DFT results

Q: What does r2SCAN give for Ta on Ga's site in zinc-blende GaP in F-43m (net spin 2 μB at charge 0 and 1 μB at charge -1) (remark: the spin is unsure; such energies were too low in their lab check)?
A: The vertical electron photoionization energy of the defect in charge state -1 is 0.10 eV and the Eem for hole capture at q = -1 (vertical, if radiative) is 1.75 eV.

Q: What does HISS give for Si on the Hf site in HfZrO4 in Pc, #7 (total magnetic moment 1 μB for q = +1 and 0 μB for q = 0) (remark: it has rearranged away from the named sites; the host also self-traps holes; such values missed their lab check)?
A: The vertical photoionisation energy for hole release from charge state +1 is 3.24 eV.

Task: estimate the DD-r²SCAN result for C on Ge's site next to C on Ge's site in diamond-cubic Ge in Fd-3m (net spin 0 μB at charge -2 and 1 μB at charge -3, in a metastable form at charge -2) (remark: a lower electronic state was found; the pair isn't bound at some charges; such values missed their lab check).
Answer: vertical electron photoionization energy of the defect in charge state -3 0.25 eV, Eem for hole capture at q = -3 (vertical, if radiative) 0.45 eV and vertical photoionisation energy for hole release from charge state -2 0.69 eV

Task: estimate the r2SCAN result for Mo on the Ti site in antiferrodistortive SrTiO3 (total magnetic moment 2 μB for q = 0 and 3 μB for q = -1) (remark: depends on the cell's size; may include a distortion of the host itself; such energies were too low in their lab check).
Answer: vertical electron photoionization energy of the defect in charge state -1 0.67 eV and Eem for hole capture at q = -1 (vertical, if radiative) 1.64 eV